Crystal & System & Functional & Result \\
\hline
monoclinic ZrO$_{2}$(001) hydroxylated with 7.5 bridging OH/nm² & recoil ejection of OH from the surface, recoil: 7.275 eV to whole OH, direction: outward normal, O-Zr bonds to surface: 2, depth of group's O below highest atom: 0.48 Å, cell: 1.07 nm², temperature: 0 K, one trajectory & r2SCAN molecular dynamics & kinetic energy of the OH along the normal (at 6.06 fs) 6.31 eV; kinetic energy of the OH along the normal (at 12.74 fs) 4.73 eV; kinetic energy of the OH along the normal (at 20.37 fs) 3.45 eV; kinetic energy of the OH along the normal (at 27.59 fs) 2.66 eV; kinetic energy of the OH along the normal (at 38.09 fs) 1.93 eV; kinetic energy of the OH along the normal (at 49.99 fs) 1.46 eV \\
(-111) facet of monoclinic HfO$_{2}$ with an added HBr loading of 0.8 per nm² on the formerly bare surface & recoil ejection of OH from the surface, recoil: 7.527 eV to whole OH, direction: outward normal, O-Hf bonds to surface: 2, depth of group's O below highest atom: 1.11 Å, cell: 1.31 nm², temperature: 0 K, one trajectory & r2SCAN molecular dynamics & kinetic energy of the OH along the normal (at 5.97 fs) 6.38 eV; kinetic energy of the OH along the normal (at 12.69 fs) 4.51 eV; kinetic energy of the OH along the normal (at 20.54 fs) 3.00 eV; kinetic energy of the OH along the normal (at 29.46 fs) 2.00 eV; kinetic energy of the OH along the normal (at 41.46 fs) 1.38 eV; kinetic energy of the OH along the normal (at 54.62 fs) 1.03 eV \\